* Ga2BiAsO8 (Cmmm): DFT-LDA formation energy from the elements -1.50 eV/atom
* Cu2MgSiSe2Te2 (Fmm2): PET-OMat-S+D3(BJ) (machine-learned potential) formation energy from the elements -0.33 eV/atom
* Mg3PdZn2 (P4/mmm): DFT (r2SCAN) formation energy from the elements -0.31 eV/atom
* HfZrCu2 (P4mm): MS-B86bl formation energy from the elements -0.16 eV/atom
* Ga6N2P2SbAs (P1): DFT (PBEsol) formation energy from the elements -0.21 eV/atom
* CaZnCl4 (I4_1/a): DFT (r2SCAN) formation energy from the elements -2.05 eV/atom
* RuNiAl2 (Cmmm): vdW-DF2 (remark: doubtful: it includes the strain energy of another functional's geometry) formation energy from the elements -0.66 eV/atom
* TaWRu4Pt2 (I4/mmm): SevenNet-l3i5 (machine-learned potential) formation energy from the elements -0.26 eV/atom
* InGa2AlSb4 (Pmm2): DFT (r2SCAN) formation energy from the elements -0.23 eV/atom
* Ti3InB4 (Pmmm): r2SCAN+SOC formation energy from the elements -0.82 eV/atom
* Ba3SnN (Pm-3m): optB88-vdW formation energy from the elements -0.67 eV/atom
* BaAuZnGa2 (I-4m2): DFT (r2SCAN) formation energy from the elements -0.48 eV/atom
* CaAuP (P6_3/mmc): DFT (PBEsol) formation energy from the elements -0.93 eV/atom
* YCu5 (F-43m): DFT (r2SCAN) formation energy from the elements -0.17 eV/atom
* MnCoIrSn (Pmmm): RPA@PBEsol (remark: doubtful: it includes the strain energy of another functional's geometry) formation energy from the elements -0.16 eV/atom
* AuCuGa2Te3Se (Cm): r2SCAN+SOC formation energy from the elements -0.31 eV/atom
* Rb4Sr4AsPBi2 (I4mm): MACE-MPA-0+D3(BJ) (machine-learned potential) formation energy from the elements -0.70 eV/atom
* CaSb2 (P21/m): DFT-LDA formation energy from the elements -0.69 eV/atom
* Y2IrCuC (P4/mmm): hybrid DFT (HSE06) formation energy from the elements -0.59 eV/atom
* PdNi5 (P-6m2): revTPSS (remark: doubtful: it includes the strain energy of another functional's geometry) formation energy from the elements 0.11 eV/atom
* CaIn2SiGe (C2/m): BEEF-vdW formation energy from the elements -0.16 eV/atom
* Hf3Zr2S6Se4 (P3m1): rVV10 formation energy from the elements -1.53 eV/atom
* FeSi2 (Fmmm): DFT (r2SCAN) formation energy from the elements -0.10 eV/atom; vs lab value: FeSi2 (Cmce): formation enthalpy -18.6 kcal/mol (298 K)
* Al4AsSb3 (Pmm2): PET-MAD-S 1.6 (machine-learned potential) formation energy from the elements -0.33 eV/atom